Simulation summary

- Ti–Ir pair (neutral atoms, isolated), lowest electronic state found, relative to the separate atoms: scalar-relativistic PBE0 (remark: not checked against measurements; lacks spin-orbit coupling, which matters here) interaction potential at an internuclear distance of 1 Å 131.9 eV, interaction potential at an internuclear distance of 1.1 Å 77.33 eV, interaction potential at an internuclear distance of 1.2 Å 44.12 eV, interaction potential at an internuclear distance of 1.3 Å 23.74 eV, interaction potential at an internuclear distance of 1.4 Å 11.27 eV, interaction potential at an internuclear distance of 1.5 Å 3.870 eV
- an isolated pair of neutral Si and Bi atoms, lowest electronic state found, relative to the separate atoms: scalar-relativistic LDA (remark: not checked against measurements) interaction potential at an internuclear distance of 0.6 Å 973.4 eV, interaction potential at an internuclear distance of 0.7 Å 588.3 eV, interaction potential at an internuclear distance of 0.8 Å 360.4 eV, interaction potential at an internuclear distance of 0.9 Å 223.4 eV
- F–Ir pair (neutral atoms, isolated), lowest electronic state found, relative to the separate atoms: scalar-relativistic MP2 (remark: not checked against measurements; lacks spin-orbit coupling, which matters here) interaction potential at an internuclear distance of 0.8 Å 174.2 eV, interaction potential at an internuclear distance of 0.9 Å 102.5 eV, interaction potential at an internuclear distance of 1 Å 59.92 eV, interaction potential at an internuclear distance of 1.1 Å 33.63 eV, interaction potential at an internuclear distance of 1.2 Å 17.34 eV, interaction potential at an internuclear distance of 1.3 Å 7.476 eV
- an isolated pair of neutral F and Hg atoms, lowest electronic state found, relative to the separate atoms: scalar-relativistic CCSD(T) (remark: not checked against measurements) interaction potential at an internuclear distance of 1.2 Å 30.72 eV, interaction potential at an internuclear distance of 1.3 Å 17.85 eV, interaction potential at an internuclear distance of 1.4 Å 9.813 eV, interaction potential at an internuclear distance of 1.5 Å 4.889 eV, interaction potential at an internuclear distance of 1.6 Å 1.936 eV, interaction potential at an internuclear distance of 1.8 Å -0.711 eV
- Nb–Os pair (neutral atoms, isolated), lowest electronic state found, relative to the separate atoms: scalar-relativistic MP2 (remark: not checked against measurements) interaction potential at an internuclear distance of 0.4 Å 7172.7 eV, interaction potential at an internuclear distance of 0.45 Å 5015.7 eV, interaction potential at an internuclear distance of 0.5 Å 3534.7 eV, interaction potential at an internuclear distance of 0.6 Å 1880.7 eV, interaction potential at an internuclear distance of 0.7 Å 1077.3 eV, interaction potential at an internuclear distance of 0.8 Å 633.3 eV
- Cl–Os pair (neutral atoms, isolated), lowest electronic state found, relative to the separate atoms: scalar-relativistic PBE0 (remark: not checked against measurements) interaction potential at an internuclear distance of 0.7 Å 574.7 eV, interaction potential at an internuclear distance of 0.8 Å 347.4 eV, interaction potential at an internuclear distance of 0.9 Å 211.7 eV
- pair of neutral K atoms in vacuum, lowest electronic state found, relative to the separate atoms: scalar-relativistic CCSD(T) (remark: not checked against measurements) interaction potential at an internuclear distance of 0.2 Å 7128.0 eV, interaction potential at an internuclear distance of 0.25 Å 4586.3 eV, interaction potential at an internuclear distance of 0.3 Å 3090.6 eV, interaction potential at an internuclear distance of 0.35 Å 2122.3 eV, interaction potential at an internuclear distance of 0.4 Å 1511.3 eV, interaction potential at an internuclear distance of 0.45 Å 1113.8 eV
- Na–Hf pair (neutral atoms, isolated), lowest electronic state found, relative to the separate atoms: scalar-relativistic MP2 (remark: not checked against measurements; lacks spin-orbit coupling, which matters here; less sure, as one determinant describes the pair poorly) interaction potential at an internuclear distance of 2.4 Å 0.898 eV, interaction potential at an internuclear distance of 2.6 Å 0.494 eV
- Mg–Hf pair (neutral atoms, isolated), lowest electronic state found, relative to the separate atoms: scalar-relativistic PBE0 (remark: not checked against measurements; lacks spin-orbit coupling, which matters here) interaction potential at an internuclear distance of 0.9 Å 159.1 eV, interaction potential at an internuclear distance of 1 Å 106.5 eV, interaction potential at an internuclear distance of 1.1 Å 71.21 eV, interaction potential at an internuclear distance of 1.2 Å 47.94 eV, interaction potential at an internuclear distance of 1.3 Å 32.76 eV, interaction potential at an internuclear distance of 1.4 Å 22.88 eV
- an isolated pair of neutral Y and Zr atoms, lowest electronic state found, relative to the separate atoms: scalar-relativistic LDA (remark: not checked against measurements) interaction potential at an internuclear distance of 0.3 Å 9633.0 eV, interaction potential at an internuclear distance of 0.35 Å 6441.3 eV, interaction potential at an internuclear distance of 0.4 Å 4539.5 eV, interaction potential at an internuclear distance of 0.45 Å 3284.3 eV, interaction potential at an internuclear distance of 0.5 Å 2343.0 eV, interaction potential at an internuclear distance of 0.6 Å 1280.4 eV
- an isolated pair of neutral Ga and As atoms, lowest electronic state found, relative to the separate atoms: scalar-relativistic MP2 (remark: not checked against measurements) interaction potential at an internuclear distance of 2 Å -0.903 eV, interaction potential at an internuclear distance of 2.2 Å -1.535 eV
- an isolated pair of neutral Rb and Hf atoms, lowest electronic state found, relative to the separate atoms: scalar-relativistic LDA (remark: not checked against measurements) interaction potential at an internuclear distance of 0.35 Å 9047.1 eV, interaction potential at an internuclear distance of 0.4 Å 6180.0 eV, interaction potential at an internuclear distance of 0.45 Å 4357.6 eV, interaction potential at an internuclear distance of 0.5 Å 3123.8 eV, interaction potential at an internuclear distance of 0.6 Å 1632.8 eV, interaction potential at an internuclear distance of 0.7 Å 916.1 eV
- Al–Si pair (neutral atoms, isolated), lowest electronic state found, relative to the separate atoms: scalar-relativistic CCSD(T) (remark: not checked against measurements) interaction potential at an internuclear distance of 0.4 Å 883.9 eV, interaction potential at an internuclear distance of 0.45 Å 683.5 eV, interaction potential at an internuclear distance of 0.5 Å 530.3 eV, interaction potential at an internuclear distance of 0.6 Å 299.3 eV, interaction potential at an internuclear distance of 0.7 Å 176.5 eV, interaction potential at an internuclear distance of 0.8 Å 110.1 eV
- Si–La pair (neutral atoms, isolated), lowest electronic state found, relative to the separate atoms: scalar-relativistic CCSD(T) (remark: not checked against measurements; less sure, as one determinant describes the pair poorly) interaction potential at an internuclear distance of 1.5 Å 20.55 eV, interaction potential at an internuclear distance of 1.6 Å 12.81 eV, interaction potential at an internuclear distance of 1.8 Å 3.947 eV
- Mo–Re pair (neutral atoms, isolated), lowest electronic state found, relative to the separate atoms: scalar-relativistic LDA (remark: not checked against measurements; lacks spin-orbit coupling, which matters here) interaction potential at an internuclear distance of 1.1 Å 127.0 eV, interaction potential at an internuclear distance of 1.2 Å 73.27 eV, interaction potential at an internuclear distance of 1.3 Å 40.39 eV, interaction potential at an internuclear distance of 1.4 Å 20.27 eV, interaction potential at an internuclear distance of 1.5 Å 8.154 eV, interaction potential at an internuclear distance of 1.6 Å 1.074 eV
- an isolated pair of neutral O and La atoms, lowest electronic state found, relative to the separate atoms: scalar-relativistic CCSD(T) (remark: not checked against measurements) interaction potential at an internuclear distance of 0.8 Å 184.3 eV, interaction potential at an internuclear distance of 0.9 Å 107.4 eV, interaction potential at an internuclear distance of 1 Å 59.58 eV, interaction potential at an internuclear distance of 1.1 Å 31.09 eV, interaction potential at an internuclear distance of 1.2 Å 14.31 eV, interaction potential at an internuclear distance of 1.3 Å 4.469 eV